Simulation summary

Crystal, Symmetry, System, Theory, Remark, Result
Si, -, "complex formed by substitutional boron and an interstitial cobalt atom, charge 0, spin 1, about C3v symmetry, nucleus: B with 4 Si at 2.09 to 2.15 Å and 1 Co at 2.17 Å, part of the defect, 2.17 Å from the atom with the most spin", hybrid DFT (HSE06), in a test radical the isotropic part was over 25% off the all-electron value, ¹¹B isotropic HFCC 2.12 MHz; axial part b of the boron-11 hyperfine tensor (where A∥ = a + 2b) 0.74 MHz
zinc-blende BN, -, "complex formed by a boron vacancy and a nitrogen vacancy, charge -1, spin 1/2, about Cs symmetry, nucleus: B with 4 N at 1.51 to 1.59 Å, 1.51 Å from the atom with the most spin", r2SCAN on HSE06 geometries, in a test radical the isotropic part was over 25% off the all-electron value, ¹¹B isotropic HFCC -19.8 MHz; axial part b of the boron-11 hyperfine tensor (where A∥ = a + 2b) 2.31 MHz
GaN, -, "complex formed by boron replacing gallium and boron replacing gallium, charge +1, spin 1/2, about C1 symmetry, nucleus: B with 4 N at 1.60 to 1.66 Å, part of the defect, 1.6 Å from the atom with the most spin", DD-PBE0 on HSE06 geometries, -, ¹¹B isotropic HFCC -21.6 MHz; axial part b of the boron-11 hyperfine tensor (where A∥ = a + 2b) 2.69 MHz; CQ(¹¹B) -0.26 MHz; integrated spin magnetization in the atom's Voronoi volume -0.011 electrons
4H-SiC, -, "complex formed by boron replacing silicon and an interstitial hydrogen atom, 4H polytype, charge -1, spin 1/2, on the hexagonal site of Si, about C3v symmetry, nucleus: B with 3 C at 1.66 to 1.67 Å and 1 H at 1.71 Å, part of the defect and with the most spin", PBEsol on HSE06 geometries, -, ¹¹B isotropic HFCC 39.1 MHz; axial part b of the boron-11 hyperfine tensor (where A∥ = a + 2b) 19.2 MHz; CQ(¹¹B) 1.81 MHz; integrated spin magnetization in the atom's Voronoi volume 0.263 electrons
AlN, -, "complex formed by boron replacing aluminum and an aluminum vacancy, charge -2, spin 1/2, about C1 symmetry, nucleus: B with 4 N at 1.59 to 1.68 Å, part of the defect, 1.59 Å from the atom with the most spin", DD-PBE0 on HSE06 geometries, -, ¹¹B isotropic HFCC -23.1 MHz; axial part b of the boron-11 hyperfine tensor (where A∥ = a + 2b) 2.77 MHz; CQ(¹¹B) 0.39 MHz; integrated spin magnetization in the atom's Voronoi volume -0.012 electrons
zinc-blende SiGe, -, "complex formed by boron replacing germanium and a silicon vacancy, an ordered alloy, charge -1, spin 1, about C3v symmetry, nucleus: B with 3 Si at 2.04 Å, part of the defect, 4.22 Å from the atom with the most spin", PBEsol on HSE06 geometries, the ground state is unsure, ¹¹B isotropic HFCC 0.07 MHz; axial part b of the boron-11 hyperfine tensor (where A∥ = a + 2b) -0.24 MHz; CQ(¹¹B) 3.19 MHz; integrated spin magnetization in the atom's Voronoi volume 0.009 electrons
α-quartz SiO2, P3221, "B on Si's site next to P on Si's site, charge +1, spin 1/2, about C1 symmetry, nucleus: B with 4 O at 1.39 to 1.51 Å, part of the defect, 1.47 Å from the atom with the most spin", r2SCAN on HSE06 geometries, in a test radical the isotropic part was over 25% off the all-electron value, ¹¹B isotropic HFCC -19.5 MHz; axial part b of the boron-11 hyperfine tensor (where A∥ = a + 2b) -2.14 MHz
beta-Si3N4, -, "complex formed by boron replacing silicon and phosphorus replacing silicon, charge +1, spin 1/2, about C1 symmetry, nucleus: B with 4 N at 1.56 to 1.71 Å, part of the defect, 1.71 Å from the atom with the most spin", r2SCAN on HSE06 geometries, in a test radical the isotropic part was over 25% off the all-electron value, ¹¹B isotropic HFCC -15.8 MHz; axial part b of the boron-11 hyperfine tensor (where A∥ = a + 2b) 1.47 MHz